First-principles data

According to optB88-vdW, LaPt4Zn (Cmmm) has a density of states within about 0.4 eV of the Fermi level of 0.431 states/eV per atom.